{"formula": "Be2ScGe2", "sg": "P-3m1, No. 164", "xc": "r2SCAN", "net magnetic moment μ [Bohr magnetons per atom]": 0.00}
{"formula": "Cs2Tl7I9", "sg": "Fmm2", "xc": "PBE", "net magnetic moment μ [Bohr magnetons per atom]": 0.00}